Computed values

ordered In0.8Al0.2P0.6As0.4 [R3m] was studied in DFT (PBEsol), where its C13 equals 36.96 GPa, its C33 equals 123.5 GPa, its C44 equals 27.29 GPa, its Poisson's ratio from the Hill-averaged bulk and shear moduli equals 0.291, its empirically estimated Vickers hardness equals 4.760 GPa and its isotropic aggregate V_P equals 4.739 km/s.